We ran r²SCAN+SOC on the neutral V_{C} defect (site 1 of 4) in rhombohedral Hf₆TiC₇ (R-3m, No. 166) (42-atom cell, μ_i = μ_i(pure element)) (remark: doubtful: it includes the strain energy of another functional's geometry) and found that its defect formation energy is 0.95 eV.
We ran DFT (PBEsol) on Sc3Pt2Ag3 (P-62m) and found that its C33 is 126.8 GPa, its C44 is 49.84 GPa, its polycrystalline Poisson's ratio ν (Hill average) is 0.327, its isotropic aggregate V_P is 4.184 km/s, its transverse sound velocity v_t of the polycrystalline aggregate is 2.121 km/s and its Debye temperature from elastic wave velocities is 268.6 K.
When a (010)-oriented surface of monoclinic Y₆AuSe₅ (C2/m, No. 12) (18.2 Å slab) is calculated with HSE06 hybrid DFT (remark: doubtful: it includes the strain energy of another functional's geometry), the surface formation energy is 0.89 J/m^2.
When a (110)-oriented surface of cubic PbS₂ (Pa-3, No. 205) (9.7 Å slab) is calculated with HSE06 hybrid DFT, the valence band maximum below the vacuum level is 4.96 eV.
We ran DFT (PBEsol) on a (100)-oriented surface of monoclinic SrCeI₄ (C2/c, No. 15) (4.2 Å slab) and found that its average nearest-neighbor distance is 3.104 angstrom, its z_max − z_min of the slab's atomic positions is 3.659 angstrom and its shortest interatomic contact is 3.081 angstrom.
We ran r2SCAN meta-GGA on a neutral Zr vacancy (site 2 of 2) in Zr4C2SbAs (P-6m2) (32-atom cell) and found that its density of states N(E) averaged over approximately E_F ± 0.4 eV is 0.415 states/eV per atom.
We ran HSE06 hybrid DFT on vanadium replacing rhenium in tetragonal Ba₂CaReO₆ (I4/m, No. 87) (1/4 substitution) (remark: doubtful: it includes the strain energy of another functional's geometry) and found that its substitutional energy is -3.37 eV.
We ran PET-OMAD-S (machine-learned potential) on a neutral Ge vacancy in YRhGe (Pnma) (24-atom cell, from the pure elements) and found that its defect formation energy is 2.89 eV.
When a (10-10)-oriented surface of trigonal V₂W (P-3m1, No. 164) (3.7 Å slab) is calculated with r2SCAN meta-GGA, the average nearest-neighbor distance is 2.306 angstrom, the z_max − z_min of the slab's atomic positions is 2.061 angstrom and the shortest interatomic contact is 2.174 angstrom.
When a (111)-oriented surface of L12 VPd₃ (8.9 Å slab) is calculated with r2SCAN meta-GGA, the magnetic moment is 0.47 μB per atom.
We ran HSE06 hybrid DFT on a (010)-oriented surface of orthorhombic ordered Cd₀.₅Zn₀.₅S (Pmc2₁, No. 26) (6.9 Å slab) and found that its surface formation energy is 0.39 J/m^2.
When MoW2O8 (Amm2) is calculated with DFT (PBEsol), the density of states N(E) averaged over approximately E_F ± 0.4 eV is 0.302 states/eV per atom, the arithmetic mean of the Voigt and Reuss shear moduli is 130.5 GPa, the Hill-averaged Young's modulus is 337.0 GPa and the polycrystalline Poisson's ratio ν (Hill average) is 0.291.